Formula, Case, Method, Remark, Result
Si0.5Ge0.5(100)-2×1 with one H saturating the dangling bond of each dimer atom, "etch step (*GeH)(*Si)2SiF + HF(g) + H2O(g) → (*GeH)(*Si)SiF2 + *SiH + H2O(g) (HF breaking the Si-Si back bond, with H2O as the proton's relay), at the Si that starts bonded to F at 1.62, Si at 2.35, Si at 2.36 and Ge at 2.46 Å, whose 2.36 Å bond breaks, 1.22 nm² cell", transition-state theory on r2SCAN+rVV10, this method missed its lab check on barriers; one random arrangement of the alloy, "log10 of the rate constant of crossing the barrier in s⁻¹ (from the adsorbed state, 25 °C) -7.6; log10 of the rate constant of crossing the barrier in s⁻¹ (from the adsorbed state, 250 °C) 0.3; log10 of the rate constant of crossing the barrier in s⁻¹ (from the adsorbed state, 600 °C) 4.4"
"Si(111) with a full layer of Cl, one on each top Si atom", "etch step (*Si)3SiCl + H2O(g) + H2O(g) → (*Si)3Si(OH) + HCl(g) + H2O(g) (H2O replacing Cl, with a second H2O as the proton's relay), 1.15 nm² cell", transition-state theory on rev-vdW-DF2//r2SCAN+rVV10, r2SCAN+rVV10 missed its lab check on barriers, "log10 of the rate constant of crossing the barrier in s⁻¹ (from the adsorbed state, 25 °C) -4.6; log10 of the rate constant of crossing the barrier in s⁻¹ (from the adsorbed state, 250 °C) 1.6; log10 of the rate constant of crossing the barrier in s⁻¹ (from the adsorbed state, 600 °C) 4.9"
"hydroxylated α-cristobalite SiO2(101) (single silanols, 4.9 OH/nm²)", "reaction O-H* + GeMe4 → O-GeMe3* + CH4 (first ligand exchange), 1.63 nm² cell", transition-state theory on r2SCAN+rVV10, this method missed its lab check on barriers, "log10 of the rate constant of crossing the barrier in s⁻¹ (from the adsorbed state, 300 °C) -2.0; log10 of the rate constant of crossing the barrier in s⁻¹ (from the adsorbed state, 400 °C) 0.0"